Simulation summary

Calculations on HfZr<sub>5</sub>O<sub>6</sub> (P-62m) with SevenNet-0 (machine-learned potential) yield a C44 of 87.88 GPa, a polycrystalline Poisson's ratio ν (Hill average) of 0.361, a polycrystalline P-wave velocity of 5.886 km/s, a v<sub>t</sub> (polycrystal) of 2.747 km/s and a θ<sub>D</sub>^el of 394.8 K.

With DFT (PBEsol), we obtain for LiVPtHg (F-43m) a C44 of 67.24 GPa, a polycrystalline Poisson's ratio ν (Hill average) of 0.391, a polycrystalline P-wave velocity of 3.954 km/s, a v<sub>t</sub> (polycrystal) of 1.675 km/s and a θ<sub>D</sub>^el of 229.3 K.

Calculations on Pd<sub>3</sub>Al (Pm-3m) with r2SCAN meta-GGA yield a C44 of 90.21 GPa, a polycrystalline Poisson's ratio ν (Hill average) of 0.359, a polycrystalline P-wave velocity of 5.134 km/s, a v<sub>t</sub> (polycrystal) of 2.410 km/s and a θ<sub>D</sub>^el of 330.9 K.

With MACE-MPA-0 (machine-learned potential), we obtain for ThCu<sub>2</sub>P<sub>2</sub> (P-3m1) a C44 of 28.59 GPa and a polycrystalline Poisson's ratio ν (Hill average) of 0.311.